DFT results

uranium iridium silicide (UIrSi) (Pnma)
functional: DFT-r2SCAN
formation energy: -0.85 eV/atom

ScRuAl intermetallic (I4mm)
functional: DFT-r2SCAN
formation energy: -0.69 eV/atom

cesium lithium iron hydride (Cs2LiFeH6) (P-3m1)
functional: DFT-r2SCAN
formation energy: -0.28 eV/atom

Ca2Pd6Te (C2/m)
functional: DFT-r2SCAN
formation energy: -0.60 eV/atom

HfZr7 (Immm)
functional: DFT-r2SCAN
formation energy: 0.03 eV/atom

ScCoGa5 intermetallic (P4/mmm)
functional: DFT-r2SCAN
formation energy: -0.44 eV/atom

K3PaV2O8 (C2/m)
functional: DFT-r2SCAN
formation energy: -2.75 eV/atom

KNa2MgH5 (Immm)
functional: DFT-r2SCAN
formation energy: -0.30 eV/atom

copper zinc fluoride (CuZnF6) (R-3)
functional: DFT-r2SCAN
formation energy: -1.78 eV/atom

hafnium copper germanide (Hf4CuGe) (I422)
functional: DFT-r2SCAN
formation energy: -0.39 eV/atom

sodium ruthenium oxide (Na3RuO4) (C2/m)
functional: DFT-r2SCAN
formation energy: -1.60 eV/atom

BaMg2Zn3 intermetallic (Cmcm)
functional: DFT-r2SCAN
formation energy: -0.18 eV/atom